Simulation summary

LDA predicts that zinc blende GaN co-doped with 12.5% Ca and 12.5% Sn on the cation sites (zero pressure, one Ga36Ca6Sn6N48 SQS) (remark: the same calculation in HSE06 missed its lab check) has a calculated electronic band gap (counting any defect levels) of 0.82 eV.
HSE06 on r²SCAN geometries predicts that an In atom (bonded to 6 O; 2.77 Å from the defect) at interstitial H (charge +1; as a hydroxyl; nearest metals Ga at 2.4 Å, Ga at 2.7 Å, In at 2.8 Å, In at 2.8 Å and In at 2.8 Å) in a-InGaO (In:Ga = 1:1) (remark: such values missed their lab check, which had only other elements; a learned potential made the glass) has a C_Q (e²qQ/h) of ¹¹⁵In of 189 MHz.